| crystal | symmetry | system | functional | formation energy [eV/atom] | measured |
|---|---|---|---|---|---|
| copper palladium telluride (CuPdTe3) | P21/m | - | r2SCAN+rVV10 | -0.23 | - |
| intermetallic TaIr | Cmcm | - | r2SCAN+rVV10 | -0.64 | - |
| Y2VMnC3 | Cm | - | r2SCAN | -0.43 | - |
| LaSbSiZn | Imm2 | - | r2SCAN+rVV10 | -0.68 | - |
| Mn2O4Si | R-3 | - | r2SCAN | -2.42 | Mn2O4Si (Pnma): formation enthalpy = -1730.5 kJ/mol (298 K) |
| IInNi3O8 | R-3m | - | r2SCAN+U | -0.92 | - |
| lithium nickel manganese oxide (Li2Ni5MnO8) | Cmcm | - | r2SCAN+U | -1.56 | - |
| chromium tungsten selenide (Cr2WSe5) | P-3 | - | r2SCAN+rVV10 | -0.68 | - |
| KFe4N4 | I4/m | - | r2SCAN | -0.16 | - |
| S5Sb2Zn2 | Cmc21 | - | r2SCAN+rVV10 | -0.58 | - |
| Ba2Ni2O5 | R32 | - | HSE06 | -1.81 | - |
| As4PtSi2 | P1 | ISPIN = 1 | r2SCAN+rVV10 | -0.30 | - |
| intermetallic CoBi3 | P21/c | - | r2SCAN+rVV10 | 0.13 | - |
| Y2GeAs2 | P3m1 | - | r2SCAN | -1.27 | - |
| WN | P63/mmc | - | r2SCAN | 0.09 | WN (δ, WC-type, P-6m2): formation enthalpy = -24.5 kJ/mol (298 K) |
| CuAl2SiTe6 | P2/m | - | r2SCAN+rVV10 | -0.30 | - |